Simulation summary

[transition-state theory on optB88-vdW//r²SCAN+rVV10] bare Mo(110), reaction MoCl5 → MoCl4* + Cl* at a full inhibitor layer of trimethoxy(phenyl)silane (bound by SiPh(OMe)3 → SiC9H13O3* + ½ H2; 1.3 per nm²), 1.54 nm² cell, gas at 10 Pa (remark: not checked against measurements; an upper limit; other bonds change too; with estimated vibrations): log10 of the net rate per site in s⁻¹, ignoring competing reactions (250 °C) = 4.1, log10 of the net rate per site in s⁻¹, ignoring competing reactions (400 °C) = 4.1, log10 of the net rate per site in s⁻¹, ignoring competing reactions (550 °C) = 4.0
[transition-state theory on HSE06-D3(BJ)//r²SCAN+rVV10] a-SiO2 (4.1 OH/nm²), reaction O-H* + Ru(EtCp)2 → O-Ru(EtCp)* + EtCpH (Ru(EtCp)2 = bis(ethylcyclopentadienyl)ruthenium) at a full inhibitor layer of methanesulfonic acid (bound by MeSO3H + OH* → CH3SO3* + H2O; 3.4 per nm²), at a gas pressure of 10 Pa, in a 1.45 nm² simulation cell (remark: not checked against measurements; a spectator ligand has slipped on or left its metal; one patch of a glass that a learned potential made; the slab has a lower form; with estimated vibrations): log10 of the net rate per site in s⁻¹, ignoring competing reactions (150 °C) = -42.5, log10 of the net rate per site in s⁻¹, ignoring competing reactions (250 °C) = -35.0, log10 of the net rate per site in s⁻¹, ignoring competing reactions (350 °C) = -29.8
[transition-state theory on optB88-vdW//r²SCAN+rVV10] amorphous Al2O3 with 7.2 OH per nm², reaction Hf(MeCp)2Me2 → Hf(MeCp)2Me* + Me* (Hf(MeCp)2Me2 = dimethylbis(methylcyclopentadienyl)hafnium), 2.22 nm² cell, gas at 10 Pa (remark: r2SCAN+rVV10 missed its lab check on sticking probabilities; a lower path may exist; includes a surface proton's move; one patch of a glass that a learned potential made; the product can fall back, so it assumes a further step that takes 1 s; the slab has a lower form; with estimated vibrations): log10 of the net rate per site in s⁻¹, ignoring competing reactions (150 °C) = -10.4, log10 of the net rate per site in s⁻¹, ignoring competing reactions (250 °C) = -11.4, log10 of the net rate per site in s⁻¹, ignoring competing reactions (350 °C) = -12.2, log10 of the net rate per site in s⁻¹, ignoring competing reactions (450 °C) = -12.7
[transition-state theory on r²SCAN+rVV10] pristine Cu(111), reaction Ru(EtCp)2 → C14H17Ru* + H* (by C-H scission; Ru(EtCp)2 = bis(ethylcyclopentadienyl)ruthenium) at a full inhibitor layer of hexanethiol (bound by HexSH → C6H13S* + ½ H2; 6.1 per nm²), less one molecule per cell,, at a gas pressure of 10 Pa, in a 1.48 nm² simulation cell (remark: not checked against measurements; a higher saddle may lie on the way; an unconfirmed saddle; assumes that the H is carried off; the inhibitors move aside, over an unknown barrier; with estimated vibrations): log10 of the net rate per site in s⁻¹, ignoring competing reactions (150 °C) = -24.9, log10 of the net rate per site in s⁻¹, ignoring competing reactions (250 °C) = -20.2, log10 of the net rate per site in s⁻¹, ignoring competing reactions (350 °C) = -17.0
[transition-state theory on optB88-vdW//r²SCAN+rVV10] amorphous Si3N4 film surface with NH2 and NH site densities of 4.3 and 4.3 nm⁻², respectively, reaction Ru(tmm)(CO)3 → Ru(tmm)(CO)2* + CO (Ru(tmm)(CO)3 = tricarbonyl(trimethylenemethane)ruthenium) at a full inhibitor layer of butyltrihydroxysilane (bound by Si(nBu)(OH)3 + NH2* → SiC4H11O3* + NH3; 3.4 per nm²), less one molecule per cell,, at a gas pressure of 10 Pa, in a 1.16 nm² simulation cell (remark: not checked against measurements; its edge-sharing tetrahedra may be unusually reactive; one patch of a glass that a learned potential made; the reference layer relaxed to a lower form; the slab has a lower form; with estimated vibrations): log10 of the net rate per site in s⁻¹, ignoring competing reactions (150 °C) = -15.6, log10 of the net rate per site in s⁻¹, ignoring competing reactions (250 °C) = -12.7, log10 of the net rate per site in s⁻¹, ignoring competing reactions (350 °C) = -10.6
[transition-state theory on r²SCAN+rVV10] amorphous HfO2 with 6.7 OH per nm², reaction O-[C4H12NSi]* + HfCp2Me2 → O-Hf(C5H5)2Me* + [C4H12NSi]Me (HfCp2Me2 = bis(cyclopentadienyl)dimethylhafnium) at a full inhibitor layer of bis(dimethylamino)dimethylsilane (bound by SiMe2(NMe2)2 + H* → SiC4H12N* + C2H7N; 1.7 per nm²), less one molecule per cell,, 1.19 nm² cell, gas at 10 Pa (remark: not checked against measurements; an unconfirmed saddle; one patch of a glass that a learned potential made; other bonds change too; with estimated vibrations): log10 of the net rate per site in s⁻¹, ignoring competing reactions (150 °C) = -22.8, log10 of the net rate per site in s⁻¹, ignoring competing reactions (250 °C) = -19.0, log10 of the net rate per site in s⁻¹, ignoring competing reactions (350 °C) = -16.4
[transition-state theory on rev-vdW-DF2//r²SCAN+rVV10] bare Ru(0001), reaction Ru(EtCp)2 → C14H17Ru* + H* (by C-H scission; Ru(EtCp)2 = bis(ethylcyclopentadienyl)ruthenium) at a full inhibitor layer of iodoethane (bound by EtI → C2H4* + I* + ½ H2; 2.5 per nm²), less one molecule per cell,, 1.57 nm² cell, gas at 10 Pa (remark: not checked against measurements; assumes that the H is carried off; with estimated vibrations): log10 of the net rate per site in s⁻¹, ignoring competing reactions (150 °C) = 4.2, log10 of the net rate per site in s⁻¹, ignoring competing reactions (250 °C) = 4.1, log10 of the net rate per site in s⁻¹, ignoring competing reactions (350 °C) = 4.1
[transition-state theory on r²SCAN+rVV10] pristine W(110), reaction Si2Cl6 → Si2Cl3* + Cl* + Cl* + Cl* (in which further bonds part too), at a gas pressure of 10 Pa, in a 1.13 nm² simulation cell (remark: this method missed its lab check on sticking probabilities; a lower, reacted state exists; other bonds change too): log10 of the net rate per site in s⁻¹, ignoring competing reactions (150 °C) = 4.2, log10 of the net rate per site in s⁻¹, ignoring competing reactions (250 °C) = 4.1, log10 of the net rate per site in s⁻¹, ignoring competing reactions (350 °C) = 4.0, log10 of the net rate per site in s⁻¹, ignoring competing reactions (450 °C) = 3.7
[transition-state theory on optB88-vdW//r²SCAN+rVV10] Si(100)-2×1 fully covered by H–Si–Si–OH dimers with the same orientation along the row, reaction Si-H* + MoO2Cl2 → Si-(MoO2Cl2·H)*, at a gas pressure of 10 Pa, in a 1.18 nm² simulation cell (remark: r2SCAN+rVV10 missed its lab check on sticking probabilities; the product can fall back, so it assumes a further step that takes 1 s; with estimated vibrations): log10 of the net rate per site in s⁻¹, ignoring competing reactions (150 °C) = -3.2, log10 of the net rate per site in s⁻¹, ignoring competing reactions (250 °C) = -5.4, log10 of the net rate per site in s⁻¹, ignoring competing reactions (350 °C) = -6.8, log10 of the net rate per site in s⁻¹, ignoring competing reactions (450 °C) = -7.8
[transition-state theory on optB88-vdW//r²SCAN+rVV10] bare TiN(100), reaction Ru(EtCp)2 → C14H17Ru* + H* (by C-H scission, on the surface's metal atoms; Ru(EtCp)2 = bis(ethylcyclopentadienyl)ruthenium) at a full inhibitor layer of ethanol (bound by EtOH → C2H5O* + ½ H2; 6.7 per nm²), 1.78 nm² cell, gas at 10 Pa (remark: not checked against measurements; assumes that the H is carried off; no saddle was found; other bonds change too; the products lie above the transition state; with estimated vibrations): log10 of the net rate per site in s⁻¹, ignoring competing reactions (150 °C) = -21.3, log10 of the net rate per site in s⁻¹, ignoring competing reactions (250 °C) = -17.4, log10 of the net rate per site in s⁻¹, ignoring competing reactions (350 °C) = -14.7
[transition-state theory on r²SCAN+rVV10] a-TiO2 (4.1 OH/nm²), reaction O-H* + Ru(EtCp)(dmpd) → O-Ru(EtCp)* + Hdmpd (Ru(EtCp)(dmpd) = (2,4-dimethylpentadienyl)(ethylcyclopentadienyl)ruthenium), at a gas pressure of 10 Pa, in a 1.46 nm² simulation cell (remark: this method missed its lab check on sticking probabilities; a lower path may exist; one patch of a glass that a learned potential made; the product can fall back, so it assumes a further step that takes 1 s): log10 of the net rate per site in s⁻¹, ignoring competing reactions (150 °C) = -2.7, log10 of the net rate per site in s⁻¹, ignoring competing reactions (250 °C) = -1.0, log10 of the net rate per site in s⁻¹, ignoring competing reactions (350 °C) = -0.1, log10 of the net rate per site in s⁻¹, ignoring competing reactions (450 °C) = 0.5
[transition-state theory on rev-vdW-DF2//r²SCAN+rVV10] pristine Co(0001), reaction [C6H5N]H* + Hf(NMe2)4 → [C6H5N]Hf(NMe2)3* + HNMe2 (Hf(NMe2)4 = tetrakis(dimethylamido)hafnium) at a full inhibitor layer of aniline (bound by aniline → C6H6N* + ½ H2; 2.0 per nm²), at a gas pressure of 10 Pa, in a 1.47 nm² simulation cell (remark: not checked against measurements; an unconfirmed saddle; the separated products may be too high; with estimated vibrations): log10 of the net rate per site in s⁻¹, ignoring competing reactions (150 °C) = -5.2, log10 of the net rate per site in s⁻¹, ignoring competing reactions (250 °C) = -5.3, log10 of the net rate per site in s⁻¹, ignoring competing reactions (350 °C) = -5.2